Calculated properties

Within r²SCAN, a sheet of CrPS4 (space group C2/m) (2 layers) is found to have a total magnetic moment per atom of 0.50 μ_B/atom.

Within PET-OMAD-S+D3(BJ) (machine-learned potential), the point defect N_C in Y3C2I (space group P-3m1, #164) (1-in-8 replacement) is found to have a ΔE_sub of -3.08 eV.

HfWN (space group P31m, #157) was studied in PBEsol, where its near-Fermi-level density of states (DOS, window half-width ≈ 0.4 eV) equals 0.311 states/eV per atom.

Within PBE+D4, In substituting for Si (site 3 of 3) in BaSi2 (space group Pnma) (1 in 16) (remark: doubtful: it includes the strain energy of another functional's geometry) is found to have a ΔE_sub of 0.58 eV.

The point defect Ni_Rh in RhCuAl4 (space group I422, #97) (1-in-4 replacement) was studied in PBEsol, where its near-Fermi-level density of states (DOS, window half-width ≈ 0.4 eV) equals 0.394 states/eV per atom.

The (11-20) surface of GaAlPSb (space group P3m1) (4.1 Å film) was studied in HSE06, where its computed E_g (direct) equals 2.378 eV.

The point defect O_i (q = 0) in Cu (copper) (space group Fm-3m, #225) (cell size N_atoms = 27) was studied in PBE (remark: doubtful: the result may have an error that comes from the set-up or the analysis), where its near-Fermi-level density of states (DOS, window half-width ≈ 0.4 eV) equals 0.282 states/eV per atom.

The point defect In_Zn in BaZnSbF (space group P4/nmm, #129) (1-in-8 replacement) was studied in r²SCAN, where its lattice constant a equals 4.540 Å, its c-axis length equals 9.510 Å, its average nearest-neighbor distance at the 4-coordinate dopant site equals 2.858 Å and its per-atom volume change ΔV/V_0 equals 1.556 %.